Simulation summary

bare cubic TaN(100), distorted, reaction Hf(NMe2)4 → C8H23HfN4* + H* (by C-H scission, on the surface's metal atoms; Hf(NMe2)4 = tetrakis(dimethylamido)hafnium) at a full inhibitor layer of ethanol (bound by EtOH → C2H5O* + ½ H2; 7.8 per nm²), less one molecule per cell,, 1.54 nm² cell, gas at 10 Pa | transition-state theory on r2SCAN+rVV10 (remark: not checked against measurements; a product has no bond to the surface, and might desorb; assumes that the H is carried off; its electronic state is in doubt; the ideal slab's distortion is peculiar to this cell; with estimated vibrations) | log10 of the net rate per site in s⁻¹, ignoring competing reactions (150 °C): -29.6 | log10 of the net rate per site in s⁻¹, ignoring competing reactions (250 °C): -25.6 | log10 of the net rate per site in s⁻¹, ignoring competing reactions (350 °C): -22.9
bare CoSi2(111) slab with a Si-Co-Si top trilayer, reaction Hf(NMe2)4 → Hf(NMe2)3* + NMe2* (Hf(NMe2)4 = tetrakis(dimethylamido)hafnium) at a full inhibitor layer of aniline (bound by aniline → C6H6N* + H*; 3.6 per nm²), 1.10 nm² periodic slab, gas held at 10 Pa | transition-state theory on optB88-vdW//r2SCAN+rVV10 (remark: not checked against measurements; a surface atom is drawn up, over an unknown barrier; from a constrained structure, not a true saddle; the final products' energy is unknown; with estimated vibrations) | log10 of the net rate per site in s⁻¹, ignoring competing reactions (150 °C): -41.8 | log10 of the net rate per site in s⁻¹, ignoring competing reactions (250 °C): -35.3 | log10 of the net rate per site in s⁻¹, ignoring competing reactions (350 °C): -30.9
clean (0001) surface of cobalt, reaction Ru(chd)(CO)3 → Ru(CO)3* + chd* (Ru(chd)(CO)3 = tricarbonyl(1,3-cyclohexadiene)ruthenium), 0.84 nm² periodic slab, gas held at 10 Pa | transition-state theory on rev-vdW-DF2//r2SCAN+rVV10 (remark: this method missed its lab check on sticking probabilities; crowded by its periodic images; from a constrained structure, not a true saddle; the product can fall back, so it assumes a further step that takes 1 s; with estimated vibrations) | log10 of the net rate per site in s⁻¹, ignoring competing reactions (150 °C): 1.1 | log10 of the net rate per site in s⁻¹, ignoring competing reactions (250 °C): 1.6 | log10 of the net rate per site in s⁻¹, ignoring competing reactions (350 °C): 1.7 | log10 of the net rate per site in s⁻¹, ignoring competing reactions (450 °C): 1.8
non-crystalline SiO2 with an areal fluorine density of 4.1 atoms nm⁻², reaction F* + MoOCl4 → MoOFCl4* (bound by one of its O in the place of that F), 1.45 nm² periodic slab, gas held at 10 Pa | transition-state theory on ωB97M-V//r2SCAN+rVV10 (remark: r2SCAN+rVV10 missed its lab check on sticking probabilities; one patch of a glass that a learned potential made; the product can fall back, so it assumes a further step that takes 1 s; the slab has a lower form; with estimated vibrations) | log10 of the net rate per site in s⁻¹, ignoring competing reactions (150 °C): -20.6 | log10 of the net rate per site in s⁻¹, ignoring competing reactions (250 °C): -19.3 | log10 of the net rate per site in s⁻¹, ignoring competing reactions (350 °C): -18.5 | log10 of the net rate per site in s⁻¹, ignoring competing reactions (450 °C): -17.8
clean (110) surface of copper, reaction MoCl5 → MoCl5* (between the inhibitors) at a full inhibitor layer of butanethiol (bound by BuSH → C4H9S* + ½ H2; 5.6 per nm²), less one molecule per cell,, 1.08 nm² periodic slab, gas held at 10 Pa | transition-state theory on optB88-vdW//r2SCAN+rVV10 (remark: not checked against measurements; from a constrained structure, not a true saddle; the adsorbed precursor is ionized, so this holds only at about one per cell; the inhibitors move aside, over an unknown barrier; the top may be a constrained point on the way into the layer; with estimated vibrations) | log10 of the net rate per site in s⁻¹, ignoring competing reactions (250 °C): 4.1 | log10 of the net rate per site in s⁻¹, ignoring competing reactions (400 °C): 3.0 | log10 of the net rate per site in s⁻¹, ignoring competing reactions (550 °C): 0.0
bare Ru(0001), reaction Hf(MeCp)2Me2 → C14H19Hf* + H* (by C-H scission; Hf(MeCp)2Me2 = dimethylbis(methylcyclopentadienyl)hafnium) at a full inhibitor layer of butanethiol (bound by BuSH → C4H9S* + ½ H2; 5.7 per nm²), 1.57 nm² cell, gas at 10 Pa | transition-state theory on r2SCAN+rVV10 (remark: not checked against measurements; from a constrained structure, not a true saddle; the final products' energy is unknown; with estimated vibrations) | log10 of the net rate per site in s⁻¹, ignoring competing reactions (150 °C): -62.6 | log10 of the net rate per site in s⁻¹, ignoring competing reactions (250 °C): -51.3 | log10 of the net rate per site in s⁻¹, ignoring competing reactions (350 °C): -43.6
OH-terminated amorphous Al2O3 (7.2 OH nm⁻²), reaction O-H* + MoO2Cl2 → O-MoO2Cl* + HCl at a full inhibitor layer of butylsilane (bound by SiH3(nBu) + H* → SiC4H11* + H2; 2.7 per nm²), 1.11 nm² periodic slab, gas held at 10 Pa | transition-state theory on rev-vdW-DF2//r2SCAN+rVV10 (remark: not checked against measurements; one patch of a glass that a learned potential made; the slab has a lower form; with estimated vibrations) | log10 of the net rate per site in s⁻¹, ignoring competing reactions (250 °C): 1.6 | log10 of the net rate per site in s⁻¹, ignoring competing reactions (400 °C): 1.0 | log10 of the net rate per site in s⁻¹, ignoring competing reactions (550 °C): 0.6
amorphous TiO2, 4.1 OH per nm², after the RuCp2 reaction O-H* + RuCp2 → O-Ru(C5H5)* + CpH, reaction Ru(C5H5)* + H2 → RuH* + CpH, 1.46 nm² periodic slab, gas held at 10 Pa | transition-state theory on HSE06-D3(BJ)//r2SCAN+rVV10 (remark: not checked against measurements; a higher saddle may lie on the way; a structure isn't fully relaxed; includes a rearrangement of the surface; one patch of a glass that a learned potential made; the adsorbed and transition states count from slightly different forms of the surface; the reference surface relaxed to a lower form; with estimated vibrations) | log10 of the net rate per site in s⁻¹, ignoring competing reactions (150 °C): -30.3 | log10 of the net rate per site in s⁻¹, ignoring competing reactions (250 °C): -23.2 | log10 of the net rate per site in s⁻¹, ignoring competing reactions (350 °C): -18.4 | log10 of the net rate per site in s⁻¹, ignoring competing reactions (450 °C): -15.0
clean (111) surface of platinum, reaction MoCl5 → MoCl4* + Cl* at a full inhibitor layer of butanethiol (bound by BuSH → C4H9S* + ½ H2; 5.4 per nm²), 1.67 nm² periodic slab, gas held at 10 Pa | transition-state theory on rev-vdW-DF2//r2SCAN+rVV10 (remark: not checked against measurements; an unconfirmed saddle; each molecule is taken to wait as the bound ion; includes a rearrangement of the surface; the adsorbed precursor is ionized, so this holds only at about one per cell; the inhibitors move aside, over an unknown barrier; the product can fall back, so it assumes a further step that takes 1 s; with estimated vibrations) | log10 of the net rate per site in s⁻¹, ignoring competing reactions (250 °C): -25.8 | log10 of the net rate per site in s⁻¹, ignoring competing reactions (400 °C): -23.1 | log10 of the net rate per site in s⁻¹, ignoring competing reactions (550 °C): -21.3
aminated monoclinic HfO2(001) with 3.8 × 10¹⁴ cm⁻² bridging NH2 and 3.8 × 10¹⁴ cm⁻² bridging OH, reaction N-H* + MoO2Cl2 → N-MoO2Cl* + HCl at a full inhibitor layer of aniline (bound by aniline + NH2* → C6H6N* + NH3; 3.8 per nm²), less one molecule per cell,, 1.06 nm² periodic slab, gas held at 10 Pa | transition-state theory on HSE06-D3(BJ)//r2SCAN+rVV10 (remark: not checked against measurements; an unconfirmed saddle; the slab has a lower form; with estimated vibrations) | log10 of the net rate per site in s⁻¹, ignoring competing reactions (250 °C): 3.8 | log10 of the net rate per site in s⁻¹, ignoring competing reactions (400 °C): 3.7 | log10 of the net rate per site in s⁻¹, ignoring competing reactions (550 °C): 2.9
wurtzite CoO(0001) with 5.7 bridging OH per nm² (a model of cobalt's native oxide), reaction O-H* + HfCp2Me2 → O-Hf(C5H5)2Me* + CH4 (HfCp2Me2 = bis(cyclopentadienyl)dimethylhafnium), 1.40 nm² cell, gas at 10 Pa | transition-state theory on HSE06-D3(BJ)//r2SCAN+rVV10 (remark: r2SCAN+rVV10 missed its lab check on sticking probabilities; an approximate top, which may be no true saddle; the saddle covers only part of the step) | log10 of the net rate per site in s⁻¹, ignoring competing reactions (150 °C): 0.8 | log10 of the net rate per site in s⁻¹, ignoring competing reactions (250 °C): 0.2 | log10 of the net rate per site in s⁻¹, ignoring competing reactions (350 °C): -0.2 | log10 of the net rate per site in s⁻¹, ignoring competing reactions (450 °C): -0.5
bare TiN(100), reaction C12H28NSi* + H2 → SiMe2(nOct)(NMe2) + H* at a full inhibitor layer of (dimethylamino)dimethyl(octyl)silane (bound by SiMe2(nOct)(NMe2) → SiC12H28N* + ½ H2; 1.1 per nm²), 1.78 nm² cell, gas at 10 Pa | transition-state theory on r2SCAN+rVV10 (remark: this method missed its lab check on layers' densities and losses; crowded by its periodic images; the reference surface relaxed to a lower form) | log10 of the net rate per site in s⁻¹, ignoring competing reactions (150 °C): -10.2 | log10 of the net rate per site in s⁻¹, ignoring competing reactions (250 °C): -6.3 | log10 of the net rate per site in s⁻¹, ignoring competing reactions (350 °C): -3.7 | log10 of the net rate per site in s⁻¹, ignoring competing reactions (450 °C): -2.3